DFT results

Compound; Symmetry; Case; Functional; Remark; Quadrupole coupling eQVzz/h of ⁶⁹Ga [MHz]; Field-gradient asymmetry η; Net spin on the atom (in its Voronoi cell) [electrons]; Net s spin on the atom (in its PAW sphere) [electrons]; Net p spin on the atom (in its PAW sphere) [electrons]; Net d spin on the atom (in its PAW sphere) [electrons]
GaN; -; defect pair of P at the N position and an interstitial Be atom, charge +1, spin 1/2, about Cs symmetry, nucleus: Ga with 4 N at 1.93 to 1.94 Å, 4.57 Å from the atom with the most spin; HSE06; this charge is never the stable one; -4.26; 0.69; 0.008; 0.003; 0.003; 0.001
beta-Ga2O3; C2/m; defect pair of Ti at the Ga position and an O self-interstitial, charge 0, spin 1/2, on the Ga site with 6 O at a mean 2.00 Å, about C1 symmetry, nucleus: Ga with 5 O at 1.85 to 2.01 Å, 2.01 Å from the atom with the most spin; HSE06; this charge is never the stable one; 21.5; 0.16; -0.010; -0.006; -0.008; 0.001